Computed values

Calculations on the insertion reaction SiH₂Cl₂ + SiHCl → SiH₂ClSiHCl₂ in the gas phase with ωB97X-D3(BJ) yield a Hirshfeld charge on the less positive Si at the reaction site in the product of 0.25 e and a Hirshfeld charge on the more positive Si at the reaction site in the product of 0.26 e.